* Ba3WO6 (No. 148): r²SCAN static dielectric constant 33.9